Simulation summary

Formula, Symmetry, Case, Theory, Remark, Result
Ti2Ta2Co, I4/mmm, -, HSE06, "doubtful: the average over energy may be far from the value at the Fermi level itself, and can even change the other way", density of states within about 0.4 eV of the Fermi level 0.844 states/eV per atom
NbSn2PtTe2Se6, P-1, -, r²SCAN+D3(BJ), -, energy of formation -0.4 eV per atom
Ag8Sb, I4/mmm, "(110) surface, 12.3 Å film", HSEsol, -, work function 4.2 eV
CaPd2Sn, Pmmn, -, HSE06, -, density of states within about 0.4 eV of the Fermi level 0.341 states/eV per atom
Gadox (Gd2O2S), -, "(11-20)-oriented surface, slab thickness = 3.8 Å", r²SCAN, -, net moment 2.8 μB per atom
CaYCu2Ga4, Amm2, "(110)-oriented surface, slab thickness = 8.9 Å", SevenNet-0 (machine-learned potential), -, surface energy 1.1 J/m²
TaNb2W3, P4/mmm, "(110) surface, 4.5 Å film", GGA-PBEsol, -, surface energy 3.0 J/m²
Mg3Y3PdCuAl, P3, "neutral Y interstitial, 27-atom supercell, elemental reference states", SevenNet-0 (machine-learned potential), -, defect formation energy 2.0 eV